Computed values

Formula & System & Functional & Remark & Transition-state energy (relative to the separated reactants) [eV] & Activation barrier (from the adsorbed state) [eV] & Shift of the transition-state energy by the inhibitor (inhibited less uninhibited surface, each at its best site) [eV] \\
\hline
non-crystalline SiO$_{2}$ with 4.1 surface OH groups per square nanometer & reaction Ru(C6H6)(chd) → Ru(C6H6)* + chd (Ru(C6H6)(chd) = (benzene)(1,3-cyclohexadiene)ruthenium) at a full inhibitor layer of (dimethylamino)trimethylsilane (bound by SiMe3(NMe2) + H* → SiC3H9* + C2H7N; 2.8 per nm²), 1.45 nm² surface unit cell & optB88-vdW//r2SCAN+rVV10 & not checked against measurements; a higher saddle may lie on the way; from a constrained structure, not a true saddle; one patch of a glass that a learned potential made; the constraint may raise the top; the slab has a lower form; the true top may be higher & 3.66 & 4.51 & 3.33 \\